{"compound": "Pt₅SiP", "space_group": "P4/mmm, #123", "method": "PET-OMat-S (machine-learned potential)", "V/N [Å³ per atom]": 15}